Simulation summary

formula & symmetry & system & method & E_strained − E_unstrained [meV per atom] & mean in-plane stress σ∥ (positive = tensile) [GPa] \\
\hline
ordered Sn1.5Ge0.5SiN4 & Imm2 & -1.6% biaxial strain in the (010) plane & PET-OMAD-S (machine-learned potential) & 9.080 & -8.127 \\